crystal & space group & case & functional & remark & result \\
\hline
orthorhombic HfIrSn & Pnma, No. 62 & - & r²SCAN & - & density of states within about 0.4 eV of the Fermi level 0.440 states/eV per atom \\
tetragonal VIr2Zn & P4/mmm, No. 123 & - & PET-OMAD-S (machine-learned potential) & - & elastic constant C44 125.0 GPa; Poisson's ratio (Hill average) 0.327; longitudinal speed of sound in a polycrystal 4.845 km/s; transverse speed of sound in a polycrystal 2.458 km/s; elastic Debye temperature 344.6 K \\
Cu2InGaSe2Te2 & C2 & (100) surface, 14.7 Å film & PBEsol & - & electron affinity 3.93 eV \\
Ti2Mo2Se7Te & Pm & - & r2SCAN-L & doubtful: it includes the strain energy of another functional's geometry & formation energy -0.77 eV per atom \\
tetragonal AlRh7Ni6Ag2 & I-42m, No. 121 & - & PBEsol & - & density of states within about 0.4 eV of the Fermi level 1.332 states/eV per atom; energy of mixing from Al4Ni3Ag and Rh4Ni3Ag in the P-4m2 structure -80.20 meV/atom \\
rhombohedral Pt3Se4Te2 & R3, No. 146 & Sb incorporated on the Te sublattice (site 2 of 2), 1/8 substitution & HSE06+D3(BJ) & - & density of states within about 0.4 eV of the Fermi level 0.162 states/eV per atom \\
rhombohedral ZnHfN2 (11-20) surface & R-3m, No. 166 & t_film = 5.0 Å & HSE06 & - & calculated smallest direct gap 2.255 eV \\
wolframite-type ScTaO4 & P2/c & Hf substituting for Sc, 1 in 4 & MACE-MPA-0 (machine-learned potential) & - & substitution energy 0.01 eV \\
V2IrC & R3m & (11-20) surface, 5.6 Å film & r²SCAN & - & mean distance to the nearest neighbour 2.074 Å; distance between the film's outermost nuclei 4.452 Å; shortest distance between two atoms 1.941 Å \\
orthorhombic BiVO4 (010) surface & - & t_film = 5.9 Å & LDA & - & electron affinity 5.11 eV \\
tetragonal Sr2ScO3Cl (100) surface & P4/nmm, No. 129 & t_film = 10.2 Å & r²SCAN & - & calculated smallest direct gap 3.524 eV \\
hexagonal Ti3AlC2 & P6_3/mmc, No. 194 & Au incorporated on the Al sublattice, dopant: Au, 12.5% & HSE06 & - & density of states within about 0.4 eV of the Fermi level 0.253 states/eV per atom \\
trigonal Hf3CrAl2C2 & P3m1, No. 156 & neutral interstitial N, 32-atom cell, chemical potentials of the pure elements & PET-OMat-S (machine-learned potential) & - & formation energy -1.38 eV \\
NbW4 & C2/m & (100) surface, 13.0 Å film & HSE06 & - & work function 4.39 eV \\
monoclinic Au8In & C2/m, No. 12 & - & PBEsol & - & density of states within about 0.4 eV of the Fermi level 0.318 states/eV per atom \\
tetragonal ZrTaC2 (100) surface & P4/nmm, No. 129 & t_film = 8.0 Å & PBEsol & - & calculated band gap 0.00 eV \\